Calculated properties

perovskite SrTiO3 with 2 Na for Sr and 1 O vacancy in 4 formula units, lowest arrangement found, stress-free, space group Cm / r2SCAN+rVV10 (remark: not checked against measurements) / effective co-ordination number of strontium: 8.6 / largest strontium shift from the ideal position: 0.24 Å / mean titanium–ligand distance: 1.885 Å / minimum first-shell bond length R_min of Ti: 1.758 Å / effective co-ordination number of titanium: 4.6 / largest titanium shift from the ideal position: 0.47 Å
C1 W1 in P-6m2, hexagonal, substrate-free layer, 0.44 nm thick, parallel to the (11-20) plane, 3 monolayers / r²SCAN (remark: not checked against measurements; magnetic here, unlike the bulk, perhaps spuriously) / excess energy with respect to bulk at 0 K: 1.209 eV atom⁻¹ / energy relative to bulk, normalised to the nominal surface area (T = 0 K): 4.05 J/m²
gas-phase dissociative ionization e⁻ + GeMe3(OtBu) → GeMe2(OtBu)⁺ + CH3 + 2 e⁻ / r2SCAN-D4//ωB97X-D3(BJ) (remark: not checked against measurements) / thermochemical onset at 0 K: 9.26 eV
amorphous ternary oxide containing indium and zinc in a mole ratio of 1 to 1, O atom (bonded to 3 In and 1 Zn; 3.60 Å from the defect) at an O vacancy holding one H (charge -1; as H on metal; the missing O was bonded to 4 In; nearest metals In at 1.9 Å, In at 2.1 Å, In at 2.3 Å, In at 2.6 Å and Zn at 3.1 Å) / LAK on r2SCAN geometries (remark: such values missed their lab check; a learned potential made the glass; it may ionize in a larger cell; metals trap two of the electrons, and in HSE06 such forms are almost never as stable as charge +1) / C_Q(¹⁷O): 2.26 MHz
dissociation of adsorbed CHNH₂ into adsorbed CNH₂ and H on Mo(110) / harmonic transition-state theory on rev-vdW-DF2 (remark: this method missed its lab check on barriers) / log10 k_fwd (s⁻¹) at 200 °C: 10.4 / log10 k_fwd (s⁻¹) at 300 °C: 10.9 / log10 k_fwd (s⁻¹) at 400 °C: 11.3 / log10(k_rev/s⁻¹) at 300 °C, per site at unit coverages: 5.4
reaction Ni(tmeda)* → Ni(CH3N(CH3)CH2CHN(CH3)CH3)* + H* on Ni(111), tmeda: tetramethylethylenediamine / r2SCAN+rVV10//rev-vdW-DF2 (remark: the same calculation in rev-vdW-DF2 missed its lab check; the barrier may be too low, as DFT didn't follow the whole path) / E_a from the adsorbed reactant: 1.69 eV
InGaZnO4 in P2/m, Mg on Zn's site, Ga and Zn ordered in rows, charge 0, Cs symmetry, atom: the defect's Mg, with 5 O as neighbours / PBEsol at r2SCAN's lattice / Einstein wavenumber ν̃_E in the stiffest direction with the remaining atoms held fixed: 396 cm^-1
SiO₂/Si₀.₇₅Ge₀.₂₅(001) interface with the Si₀.₇₅Ge₀.₂₅ strained to Si, Si dangling bond (backed by two Si and one Ge, a centre of the Pb family) near the interface, 0.9 Å into the Si0.75Ge0.25 from interface 1, total charge -1, reaction: Si-H + H in a bond of the channel → bare Si + H2 / HSE (remark: one path at one site in one model; the bonds that change differ from those named; the products have a lower arrangement; this method missed its lab check) / activation energy for the reverse reaction, E_a,r: 0.76 eV / reaction energy ΔE_r (E_FS − E_IS): 0.17 eV
Si(100)-(2×1), with one H on each dimer atom, reaction [C4H9O3P]H* + MoCl5 → [C4H9O3P]MoCl4* + HCl at a full inhibitor layer of butylphosphonic acid (bound by BuPO3H2 + H* → PC4H10O3* + H2; 5.1 per nm²), 1.18 nm² cell / r2SCAN+rVV10 (remark: not checked against measurements; from a constrained structure, not a true saddle; its electronic state is in doubt; the true top may be higher) / apparent barrier (transition state vs. separated reactants): 1.58 eV / barrier height measured from the adsorbed state: 2.21 eV
α-cristobalite SiO2(101) with 4.9 single silanols per nm², reaction In-O-H* + HfCl4 → In-O-HfCl3* + HCl (next cycle's ligand exchange; following O-H* + InMe3 → O-InMe2* + CH4 and then O-InMe2* + H2O → O-InMe(OH)* + CH4 and then O-InMe(OH)* + H2O → O-In(OH)2* + CH4; the grafted In is bonded to one O and one OH of the surface), 1.63 nm² cell / ωB97M-V//r2SCAN+rVV10 (remark: r2SCAN+rVV10 missed its lab check on barriers) / ΔE‡ (from the adsorbed state): 1.31 eV / apparent activation energy (TS relative to the separated reactants): -0.91 eV / activation energy of the reverse reaction starting from the adsorbed products: 0.03 eV / effective energy barrier including the desorption step (largest climb from any state to any later state): 1.63 eV
vanadium- and nitrogen-doped tetragonal Hf₀.₅Zr₀.₅O₂ (space group P42/nmc) with V on 6.25% of the cation sites and N on 3.12% of the anion sites, zero pressure, one Hf₁₅Zr₁₅V₂O₆₂N₂ SQS / HSE (remark: the same calculation in r2SCAN+rVV10 missed its lab check; the tetragonal cell is distorted, and is tetragonal only on average; the cell is held, and may deform if free) / tr(ε^S)/3 (static, relative): 47.7 / lowest principal static dielectric constant at constant strain: 20.0 / middle eigenvalue of the static dielectric tensor at fixed strain: 54.6 / highest principal component of the static clamped-strain permittivity: 68.6
TiBr₄(ads) + AlCl₃(ads) → AlBrCl₃(ads) + TiBr₃(ads) on Al-terminated γ-TiAl(110) / harmonic transition-state theory on rev-vdW-DF2 (remark: this method missed its lab check on barriers; close to its periodic image, so may depend on the cell's size; further bonds break past the saddle) / lg(k_f/s⁻¹) at 200 °C, site-normalised, unit coverages: 3.1 / lg(k_f/s⁻¹) at 300 °C, site-normalised, unit coverages: 4.7 / lg(k_f/s⁻¹) at 400 °C, site-normalised, unit coverages: 5.8 / log10(k_rev/s⁻¹) at 300 °C, per site at unit coverages: 9.5
V_O near the interface of Al₂O₃ with cation-terminated In₀.₅Ga₀.₅As(001), 0.8 Å into the amorphous Al2O3 from interface 2, the lower cation-terminated (001) face of In0.5Ga0.5As against Al2O3, at a site bonded to 1 Al + 1 Ga + 1 In / HSE (remark: one site in one model; one charge is only metastable; includes a wider rearrangement of the stack; this method missed its lab check; includes rebonding) / offset ΔQ of the potential energy minima in the configuration coordinate diagram, 0/-2: 12.7 amu^½ Å
V_O in a monoclinic-HfO₂(010) stack between Pt(111) electrodes, N = 9.4×10¹³ cm⁻², m-HfO₂ site coordinated to 3 Hf, 4.1 Å from the electrode's outermost plane at interface 1 / HSE (remark: one site in one model; the defect moves or rebonds away from this site; includes another atom's leaving its site; run without spin) / Bader electrons gained by the electrode from the defect: 0.90 / shortest distance across the vacancy, Hf-Hf: 3.31 Å
inward migration of atomic carbon at the (100) surface of rhodium, 1.7 C/nm², most stable surface site → most stable subsurface site within the top 2.15 Å / RPBE on rescaled rev-vdW-DF2 geometries / E_a (overall, without ZPE): 1.82 eV
monoclinic (P21/c) Hf0.5Zr0.5O2 with Sn on 18.8% of the cation sites, stress-free, one quasi-random Hf13Zr13Sn6O64 cell / GGA-PBEsol / tr(ε^S)/3 (static, relative): 19.7 / lowest principal static dielectric constant at constant strain: 15.9 / middle eigenvalue of the static dielectric tensor at fixed strain: 19.9 / highest principal component of the static clamped-strain permittivity: 23.2